Calculated properties

crystal & space group & system & functional & remark & result \\
\hline
Cu$_4$Si & I$\bar{4}$2m, no. 121 & - & r2SCAN & without LO-TO splitting & maximum zone-center phonon frequency (no LO-TO splitting) 445 cm^-1 \\
ordered ScTe$_{0.5}$S$_{0.5}$ & P6$_3$/mmc, no. 194 & -3.6% biaxial strain in the (0001) plane & r2SCAN & - & average volume per atom 20.1 Å^3/atom \\